1. orthorhombic SrCaC₂O₆ (#26), +2.25% biaxial strain in the (001) plane: GGA-PBE calculated minimum vertical band gap 4.802 eV
2. monoclinic In₃TeSeS (#8): TPSS calculated minimum vertical band gap 0.677 eV